Computed values

HSE06 run on near-interfacial H_i defect in an a-Al2O3/a-InGa3Zn2O8 stack, d = 0.6 Å from interface 1 into a-InGa3Zn2O8, bonding: 1 O (q = +1), 1 Zn (q = -1) (remark: one site in one model) finished: total spin moment in charge state 0 = 1 Bohr magnetons, d(H–Zn), shortest bond of the H atom, q = 0 = 1.856 Å, IAO charge of the H atom, charge state 0 = -0.05 e, maximum Hirshfeld spin moment on a single atom (H), charge state 0 = 0.45 Bohr magnetons
rev-vdW-DF2 run on single Co-for-Ru substitution in the uppermost atomic plane of Ru(0001) (remark: this method missed its lab check on pure metals; reference state: a lower magnetic state may have been missed) finished: solute segregation energy (zero at the corresponding site 4.2 Å deep, negative where this site is more stable) = -0.20 eV
HSE06 on r2SCAN+rVV10 geometries run on Al,F-codoped polar orthorhombic Hf0.5Zr0.5O2 (Pca2₁) with Al on 3.12% of cation sites and F on 1.56% of anion sites, zero stress, single Zr16Hf15AlO63F SQS, homogeneous polarization switching via the tetragonal phase (remark: not checked against measurements) finished: polarization switching barrier = 49.3 meV per formula unit
r2SCAN run on HfO2:Ti (6.25 cat%) in the monoclinic P21/c phase, lattice-matched to the polar phase's (001) plane under -2% biaxial strain, own minimum-energy orientation, cation disorder from a single Hf30Ti2O64 SQS (remark: not checked against measurements) finished: energy referenced to the polar Pca21 film = -57.1 meV per formula unit